DFT results

With DFT-r2SCAN, we obtain for Au3 Ca1 Li2(20-21) (P6_3/mmc) a specific surface energy of 0.79 J/m^2.
Calculations on Bi1 O5 Sr1 V1(100) (P-1) with DFT-PBEsol yield a specific surface energy of 0.49 J/m^2.
Calculations on Ga20 La12 O47 Te1(001) (P1) with DFT-r2SCAN yield a specific surface energy of 1.03 J/m^2.
With r2SCAN+rVV10, we obtain for Eu1 Sn2 Zn2(112) (P4/nmm) a specific surface energy of 0.79 J/m^2.
With DFT-r2SCAN, we obtain for Ca3 Sn1 Te4(01-15) (R-3m) a specific surface energy of 0.35 J/m^2.
Calculations on CdSnP2 chalcopyrite(110) with r2SCAN+rVV10 yield a specific surface energy of 0.83 J/m^2.
With DFT-r2SCAN, we obtain for Ga1 La5(101) (C2/m) a specific surface energy of 0.68 J/m^2.
With r2SCAN+rVV10, we obtain for the (100) surface of perovskite YGaO3 (Pnma) a specific surface energy of 1.67 J/m^2.
With DFT-r2SCAN, we obtain for Fe3 Pd8(001) (Cmmm) a specific surface energy of 1.85 J/m^2.
With r2SCAN+rVV10, we obtain for Cu2 K2 Sn1 Te4(011) (Fmm2) (remark: may be polar) a specific surface energy of 0.41 J/m^2.
Calculations on Hg1 In8 P8 S8 Zn7(-412) (P1) with DFT-r2SCAN yield a specific surface energy of 0.57 J/m^2.
With DFT-r2SCAN, we obtain for marcasite-type CuSe2(010) a specific surface energy of 0.23 J/m^2.
Calculations on Nb3 Nd2 Si4(101) (Pnma) with DFT-r2SCAN yield a specific surface energy of 1.66 J/m^2.
Calculations on Cu1 La1 Si1(11-24) (P6_3/mmc) with DFT-PBEsol yield a specific surface energy of 1.24 J/m^2.
Calculations on τ-MnAl(100) (P4/mmm) with DFT-r2SCAN yield a specific surface energy of 1.91 J/m^2.
With DFT-r2SCAN, we obtain for Gd1 Hf1 Rh2(212) (P4/mmm) a specific surface energy of 1.51 J/m^2.
Calculations on the (010) surface of Sc5Sn4 (Pnma) with DFT-r2SCAN yield a specific surface energy of 1.07 J/m^2.
Calculations on Bi1 Br4 O4 Pr3(010) (Pmm2) with DFT-r2SCAN (remark: perhaps lowered by a distortion) yield a specific surface energy of 0.72 J/m^2.
With DFT-r2SCAN, we obtain for the (100) surface of H-type La2Si2O7 (P-1) (remark: perhaps lowered by a distortion) a specific surface energy of 0.84 J/m^2.
With DFT-r2SCAN, we obtain for Ag3 Hf1 Na1 S4(111) (P-43m) a specific surface energy of 0.51 J/m^2.
With DFT-r2SCAN, we obtain for the (100) surface of Ta3Fe3AlSi5 (Immm) a specific surface energy of 2.32 J/m^2.
Calculations on Mo3 Ta2(112) (I4/mmm) with DFT-r2SCAN yield a specific surface energy of 3.21 J/m^2.
Calculations on Bi10 Te3(0001) (R-3m) (different surface termination) with DFT-r2SCAN yield a specific surface energy of 0.15 J/m^2.
With r2SCAN+rVV10, we obtain for the (100) surface of pyrochlore Y2Ti2O7 (Fd-3m) a specific surface energy of 2.04 J/m^2.
With DFT-r2SCAN, we obtain for Au6 Ca1(100) (C2/c) a specific surface energy of 0.90 J/m^2.
With DFT-r2SCAN, we obtain for Al4 Ca1 O8 Sr1(100) (Imm2) a specific surface energy of 1.45 J/m^2.
With RPBE, we obtain for the (001) surface of Pd5Au7 (C2/m) a specific surface energy of 0.72 J/m^2.
Calculations on Al1 In7 Sb8(311) (F-43m) with r2SCAN+rVV10 yield a specific surface energy of 0.65 J/m^2.
Calculations on Au5 Hg8(110) (I-43m) with DFT-r2SCAN (remark: perhaps lowered by a distortion) yield a specific surface energy of 0.23 J/m^2.
With DFT-r2SCAN, we obtain for Pd1 Tb1 Y2(031) (Pnma) a specific surface energy of 1.08 J/m^2.
With r2SCAN+rVV10, we obtain for S5 Ta1(001) (P2_1/m) a specific surface energy of 0.15 J/m^2.
With DFT-r2SCAN, we obtain for Co2 Mn1(0001) (P-3m1) a specific surface energy of 2.15 J/m^2.